| Formula | Space group | Case | Theory | Remark | Result |
|---|---|---|---|---|---|
| isolated Cd atom on free-standing monolayer h-BN with a 55-77 Stone-Wales defect | - | where it lands from below | r²SCAN+rVV10 | the atom heals the defect | Bader charge of Cd 0.03 e; Hirshfeld moment of Cd 0.00 μB; net spin moment 0.0 μB; shortest Cd-B distance 3.59 Å; shortest Cd-N distance 3.61 Å |
| dinickel silicide (Ni2Si) | Pnma, orthorhombic | cadmium on the silicon site (Cd_{Si}) | r²SCAN | - | Bader charge of Cd 0.23 e; magnetic moment of Cd 0 μB; relaxation volume 8.5 Å³; shortest Cd-Ni distance 2.46 Å; shortest Cd-Si distance 3.06 Å |
| niobium carbide (NbC) | Fm-3m, cubic | cadmium on the niobium site (Cd_{Nb}) | r²SCAN | - | Bader charge of Cd 0.97 e; magnetic moment of Cd 0 μB; relaxation volume 4.1 Å³; shortest Cd-C distance 2.34 Å |
| Ta5N6 | P63/mcm | Cd on Ta's site, the lowest of the inequivalent sites | r²SCAN | - | Bader charge of Cd 1.18 e; magnetic moment of Cd 0 μB; relaxation volume 4.8 Å³; shortest Cd-N distance 2.24 Å |